DFT results

gas-phase dissociation GeCpCl3⁺ → GeCpCl2⁺ + Cl / ωB97M-V//ωB97X-D3(BJ) (remark: not checked against measurements) / energy change on dissociation at 0 K: 2.52 eV
gas-phase dissociation IrCp(CO)(SMe2)⁺ → IrCp(CO) + Me2S⁺ / ωB97M-V//ωB97X-D3(BJ) (remark: not checked against measurements; a ground state's spin is unsure) / energy change on dissociation at 0 K: 4.41 eV